S on the Al site at the coincidence interface between IrAl(110) and O-terminated α-quartz SiO2(0001) (solute on an Al site, 0.4 Å from the interface, 1.27 nm²/solute, 10:6 matched surface cells, rotated 0°, SiO2 strained by 1.4%/-0.6%) was studied in r²SCAN (remark: not checked against measurements; an idealized interface, with no sites tried inside the SiO2; the partner has distorted; the host has moments that may be an artifact; the solute relaxes over 1 Å off that site), where its E_seg relative to a substitutional site in bulk IrAl (negative if bound) equals -2.78 eV. S→Al substitution (S in place of Al) at the Σ3 (111)[1-10] symmetric tilt GB in CsCl-structure IrAl (Al-site substitution at the loosest site, GB area per solute 0.62 nm²) was studied in r²SCAN (remark: not checked against measurements), where its E_seg relative to a substitutional site in bulk IrAl (negative if bound) equals -1.96 eV.